Simulation summary

Crystal	Space group	Theory	Net moment [μB/atom]
AuIn2	Fmm2, no. 42	r²SCAN	0.0
RbCoFeF7	Pc, no. 7	r2SCAN+U	0.0
Cr4Sb3AsO16	Fmmm, no. 69	r2SCAN+U	0.0
vanadium dioxide(M1)	P2_1/c, no. 14	r2SCAN+U	0.0